2H-MoS2 [P63/mmc], C on S's site next to P on S's site, 2H polytype, at the measured lattice, charge -1, C3v symmetry, local vibrational mode: the highest of 2, 2-fold degenerate
functional: DFT (r2SCAN)
Δω_harm (¹²C→¹³C at defect C): -25.4 cm-1

Cu₂O [Pn-3m, cubic], vacancy–N complex (V_{O}–N_{O}), charge -1, Cs but nearly C3v symmetry, local vibrational mode: the 2nd highest of 3
functional: DFT (r2SCAN)
remark: its lab check passed, but had no case like this; the structure may be metastable in r2SCAN
harmonic wavenumber shift Δν for ¹⁵N-for-¹⁴N substitution at the defect's nitrogen atom: -18.2 cm-1

cubic CdTe, H–vacancy complex (Hᵢ–V_{Cd}), charge +1, Cs symmetry, local vibrational mode: the 2nd highest of 3 found about its light atoms, a bend or wag of H across its bond to Te
functional: DFT (r2SCAN)
harmonic frequency shift on replacing the defect's hydrogen with deuterium: -108.7 cm-1
ν(H)/ν(D) (harmonic, H → D at the defect): 1.399

zincblende AsGa, H–vacancy complex (Hᵢ–V_{Ga}), charge -2, C3v symmetry, local vibrational mode: the highest of 2, mainly a stretch of As-H
functional: DFT (r2SCAN)
harmonic frequency shift on replacing the defect's hydrogen with deuterium: -624.0 cm-1
ν(H)/ν(D) (harmonic, H → D at the defect): 1.405

zinc-blende InP [F-43m], B on In's site next to interstitial H, charge +1, C3v symmetry, local vibrational mode: the 10th highest of 10, 2-fold degenerate, in a phonon gap
functional: DFT (r2SCAN)
remark: its lab check passed, but had no case like this
isotopic shift Δν in the harmonic approximation (¹⁰B relative to ¹¹B at the B atom of the defect): 1.0 cm-1

wurtzite OZn, Li–Mg complex (Liᵢ–Mg_{Zn}), charge +1, Cs symmetry, local vibrational mode: the 5th highest of 5, in a phonon gap
functional: DFT (r2SCAN)
remark: its lab check passed, but had no case like this
change in harmonic vibrational wavenumber on substituting ⁶Li for ⁷Li in the defect: 0.6 cm-1
harmonic wavenumber shift Δν̃ of the ²⁶Mg-labelled defect relative to the ²⁴Mg defect: -4.3 cm-1
¹⁶O → ¹⁸O isotope shift of the harmonic frequency for an O atom 1.92 Å from the defect Li atom: -3.1 cm-1

MgO [Fm-3m], Al on Mg's site next to B on Mg's site, charge +2, Cs symmetry, local vibrational mode: the 3rd highest of 4, mostly of atoms other than the defect's B and Al
functional: DFT (r2SCAN)
remark: its lab check passed, but had no case like this
isotopic shift Δν in the harmonic approximation (¹⁰B relative to ¹¹B at the B atom of the defect): 2.2 cm-1

monoclinic ZrO2 [P21/c], N on O's site next to Y on Zr's site, charge +3, at a 3-fold site of O, C1 symmetry, local vibrational mode: the highest of 2
functional: DFT (r2SCAN)
remark: its lab check passed, but had no case like this
harmonic wavenumber shift Δν for ¹⁵N-for-¹⁴N substitution at the defect's nitrogen atom: -22.7 cm-1

β-Ga2O3 [C2/m], C on O's site next to Li on Ga's site, charge +2, at a 6-fold site of Ga, 3-fold site of O and a 4-fold site of O, C1 symmetry, local vibrational mode: the highest of 3, mainly a stretch of O-C
functional: DFT (r2SCAN)
remark: its lab check passed, but had no case like this; the structure may be metastable in r2SCAN
Δω_harm (¹²C→¹³C at defect C): -34.7 cm-1
¹⁶O → ¹⁸O isotope shift of the harmonic frequency for an O atom 1.28 Å from the defect C atom: -18.7 cm-1

monoclinic HfO2 [P21/c], Nb on Hf's site next to interstitial H, charge -1, C1 symmetry, local vibrational mode: the 2nd highest of 3
functional: DFT (r2SCAN)
harmonic frequency shift on replacing the defect's hydrogen with deuterium: -338.0 cm-1
ν(H)/ν(D) (harmonic, H → D at the defect): 1.373

HfO₄Zr [Pc, monoclinic], Sr–Si complex (Sr_{Hf}–Si_{Hf}), polar orthorhombic phase, Hf and Zr in alternate (001) planes, charge -2, C1 symmetry, local vibrational mode: the highest of 3
functional: DFT (r2SCAN)
remark: its lab check passed, but had no case like this
harmonic vibrational frequency shift on substituting ³⁰Si for the defect's ²⁸Si: -6.2 cm-1

HfSiO4 [I41/amd], Al on Si's site next to N on O's site, charge +3, C1 symmetry, local vibrational mode: the only one, mainly a stretch of O-N
functional: DFT (r2SCAN)
remark: its lab check passed, but had no case like this
harmonic wavenumber shift Δν for ¹⁵N-for-¹⁴N substitution at the defect's nitrogen atom: -32.6 cm-1
¹⁶O → ¹⁸O isotope shift of the harmonic frequency for an O atom 1.17 Å from the defect N atom: -46.2 cm-1

TeZn [F-43m, cubic], H–P complex (Hᵢ–P_{Te}), charge 0, C3v symmetry, local vibrational mode: the 2nd highest of 7 found about its light atoms, a bend or wag of H across its bond to P, 2-fold degenerate
functional: DFT (r2SCAN)
remark: the defect has a further local mode, which wasn't calculated
harmonic frequency shift on replacing the defect's hydrogen with deuterium: -127.5 cm-1
ν(H)/ν(D) (harmonic, H → D at the defect): 1.322

BN [F-43m], vacancy of B next to interstitial H, charge -1, C1 but nearly C3v symmetry, local vibrational mode: the highest of 2, mainly a stretch of N-H
functional: DFT (r2SCAN)
harmonic frequency shift on replacing the defect's hydrogen with deuterium: -816.4 cm-1
ν(H)/ν(D) (harmonic, H → D at the defect): 1.367
harmonic ¹⁴N → ¹⁵N isotope shift for an N atom 1.04 Å from the defect H atom: -6.5 cm-1

bixbyite In₂O₃, Si–Si complex (Si_{In}–Si_{In}), charge +2, C1 symmetry, local vibrational mode: the 8th highest of 8 found about its light atoms, mainly a stretch of O-Si
functional: DFT (r2SCAN)
remark: its lab check passed, but had no case like this; further local modes may be missing
harmonic isotope shift for ²⁸Si → ³⁰Si at both Si atoms of the defect: -4.7 cm-1

diamond-cubic Ge [Fd-3m], Si on Ge's site next to interstitial F, at the measured lattice, charge +1, C1 symmetry, local vibrational mode: the 4th highest of 4
functional: DFT (r2SCAN)
harmonic vibrational frequency shift on substituting ³⁰Si for the defect's ²⁸Si: -5.0 cm-1